DFT results

Formula  System  Functional  Shortest center-to-ligand Ti-Cl distance [Å]  Longest centre–ligand distance r_max(Ti–Cl) [Å]  Distance between the titanium and nitrogen atoms [Å]  Smallest angle subtended at titanium by two bonded chlorine atoms [°]  Largest ∠Cl–Ti–Cl [°]  Smallest Cl–Ti–N bond angle [°]
gaseous TiCl3(hmds)  name: (bis(trimethylsilyl)amido)trichlorotitanium  ωB97X-D3(BJ)  2.188  2.204  1.807  106  114  109